| formula | case | functional | remark | E_vac − E_VBM [eV] |
|---|---|---|---|---|
| V₂S₃Se | ultrathin sheet, lattice parameters set to Mo₂S₃Se values | DFT-r2SCAN | doubtful | 5.9 |
| Mo₂SSe₃ | ultrathin sheet, uniaxial Δa/a0 = +3.2%, with a the shortest lattice vector | DFT-PBEsol | doubtful | 5.4 |
| AlIn₄GaTe₃Se₃ | ultrathin sheet | rSCAN | doubtful | 5.8 |
| WMoS₄ | ultrathin sheet, under an in-plane biaxial strain of +1.5% | TPSS | - | 5.8 |